We ran PBEsol on a (100)-oriented monoclinic ordered W0.5Mo0.5Si2 surface (space group C2/m) (film thickness 11.7 Å) and found that its average DOS within approximately ±0.2 eV of the Fermi level is 0.412 states/eV per atom.
When a (110)-oriented L10 NiFe surface (space group P4/mmm) (film thickness 3.5 Å) is calculated with r2SCAN, the average DOS within approximately ±0.2 eV of the Fermi level is 0.902 states/eV per atom, the DOS spin polarization near E_F is -67.85 % and the highest spin moment of any atom is 3.092 Bohr magnetons.
We ran r2SCAN on a (100)-oriented tetragonal SrCu2Sb2 surface (space group P4/nmm) (film thickness 9.2 Å) and found that its average DOS within approximately ±0.2 eV of the Fermi level is 0.402 states/eV per atom.
When a (100)-oriented orthorhombic ordered PtGe0.5Si0.5 surface (space group Pmn2_1) (film thickness 7.2 Å) is calculated with WC, the average DOS within approximately ±0.2 eV of the Fermi level is 0.399 states/eV per atom.
When monoclinic PtPdGeSi (space group P2_1/m) is calculated with r2SCAN, the average DOS within approximately ±0.2 eV of the Fermi level is 0.269 states/eV per atom.
When Ba2N (space group R-3m) is calculated with PBEsol, the average DOS within approximately ±0.2 eV of the Fermi level is 0.665 states/eV per atom and the ⟨v_F⟩ is 2.808 10⁵ m/s.
When Li3Al2 (space group R-3m) is calculated with optB88-vdW, the average DOS within approximately ±0.2 eV of the Fermi level is 0.193 states/eV per atom.
We ran PBEsol on a (010)-oriented orthorhombic WSiGe surface (space group Pmmn) (film thickness 16.1 Å) and found that its average DOS within approximately ±0.2 eV of the Fermi level is 0.569 states/eV per atom.
We ran PBE on tetragonal CaNi2P2 (space group I4/mmm) and found that its average DOS within approximately ±0.2 eV of the Fermi level is 0.428 states/eV per atom.
We ran PBE+D3(BJ) on a two-dimensional (2D) nanosheet of rhombohedral TaAsCl (space group R3m) (1L nanosheet) and found that its average DOS within approximately ±0.2 eV of the Fermi level is 0.478 states/eV per atom.
We ran PBEsol on a (10-10)-oriented trigonal RuCo surface (space group P-3m1) (film thickness 4.6 Å) and found that its average DOS within approximately ±0.2 eV of the Fermi level is 1.409 states/eV per atom, its DOS spin polarization near E_F is -33.59 % and its highest spin moment of any atom is 1.765 Bohr magnetons.
When a slab cut parallel to the (10-10) plane of Pd (palladium) (about 9 Å thick, with platinum in place of the outermost palladium) is calculated with PBE, the average DOS within approximately ±0.2 eV of the Fermi level is 1.494 states/eV per atom.
When a (010)-oriented orthorhombic HfWO4 surface (space group Cmmm) (film thickness 3.5 Å) is calculated with r2SCAN, the average DOS within approximately ±0.2 eV of the Fermi level is 0.441 states/eV per atom.
We ran PBE on a (11-20)-oriented rhombohedral AuCu3 surface (space group R-3m) (film thickness 5.4 Å) (remark: doubtful: the k-mesh, or the interpolation on it, may be too coarse) and found that its average DOS within approximately ±0.2 eV of the Fermi level is 0.334 states/eV per atom.
When a slab cut parallel to the (10-10) plane of MgIn5 (approximately 10 Å in thickness, {11-20}-oriented with respect to the parent hexagonal axes) is calculated with r2SCAN+D3(BJ)-ATM, the average DOS within approximately ±0.2 eV of the Fermi level is 0.390 states/eV per atom.
When a two-dimensional (2D) nanosheet of orthorhombic TNSe (2 ML) is calculated with PBE, the average DOS within approximately ±0.2 eV of the Fermi level is 0.199 states/eV per atom.
We ran PBEsol on a (100)-oriented tetragonal Nb3B2 surface (space group P4/mbm) (film thickness 6.2 Å) and found that its average DOS within approximately ±0.2 eV of the Fermi level is 0.859 states/eV per atom.
We ran BLYP on LaFe2AsN (space group Cmcm) and found that its average DOS within approximately ±0.2 eV of the Fermi level is 0.605 states/eV per atom.
We ran RPBE on cubic ordered Ta0.5Nb0.5 (space group Pm-3m) and found that its average DOS within approximately ±0.2 eV of the Fermi level is 1.442 states/eV per atom and its ⟨v_F⟩ is 5.466 10⁵ m/s.
We ran PBEsol on Heusler TiRu2Al (space group Fm-3m) and found that its average DOS within approximately ±0.2 eV of the Fermi level is 0.879 states/eV per atom and its ⟨v_F⟩ is 3.430 10⁵ m/s.
We ran r2SCAN on orthorhombic TiNbGe4 (space group F222) and found that its average DOS within approximately ±0.2 eV of the Fermi level is 0.332 states/eV per atom.
We ran PBE on a (110)-oriented tetragonal MoNi surface (space group P4/mmm) (film thickness 11.1 Å) and found that its average DOS within approximately ±0.2 eV of the Fermi level is 1.025 states/eV per atom.
We ran LDA on a (010)-oriented monoclinic TiVCo2Si2 surface (space group P2_1/m) (film thickness 5.4 Å) and found that its average DOS within approximately ±0.2 eV of the Fermi level is 1.234 states/eV per atom.
We ran r2SCAN on a (10-10)-oriented hexagonal TiWGe surface (space group P-62m) (film thickness 18.2 Å) and found that its average DOS within approximately ±0.2 eV of the Fermi level is 0.691 states/eV per atom.